Computed values

compound, functional, remark, result
InF3(0001)/hexagonal MoTe2(0001), r2SCAN+rVV10, -, W_sep 0.0730 J/m²; shortest interfacial contact distance 2.86 angstrom; interface dipole 1.39 eV
PdCoO2(01-12)/ZnFe2O4(110), r2SCAN+rVV10, this method failed a lab check: work of separation, W_sep 1.40 J/m²
NaCl(100)/cubic PbTiO3(100), r2SCAN+rVV10, -, W_sep 1.06 J/m²; shortest interfacial contact distance 2.53 angstrom; interface dipole 0.361 eV
two-layer LuCl(OH)2 slab, r2SCAN+rVV10, this method failed a lab check: normal stiffness, interlayer normal stiffness 166 GPa/nm